a threefold-coordinated Si atom with one dangling bond and three N neighbours, near the interface between Si3N4 and the polar faces of Al0.25Ga0.75N (1.0 Å into the amorphous Si3N4 from interface 2, the N face, (000-1), of Al0.25Ga0.75N against Si3N4, total charge 0, reaction: Si• + H2O → Si-OH + H) was studied in HSE06 (remark: one path at one site in one model; the released atom ends up bonded, not free; not checked against measurements), where its forward barrier equals 1.21 eV, its reverse barrier equals 0.79 eV and its reaction energy (final less initial state) equals 0.42 eV. the reaction of adsorbed MoI with adsorbed H to give adsorbed Mo and adsorbed HI on the Si-terminated (112) surface of tetragonal MoSi2 was studied in harmonic transition-state theory on RPBE//rev-vdW-DF2, where its log10 of the forward rate constant in s⁻¹ (200 °C, per site at unit coverages) equals -14.1, its log10 of the forward rate constant in s⁻¹ (300 °C, per site at unit coverages) equals -9.4, its log10 of the forward rate constant in s⁻¹ (400 °C, per site at unit coverages) equals -6.1 and its log10 of the backward rate constant in s⁻¹ (300 °C, per site at unit coverages) equals 11.7.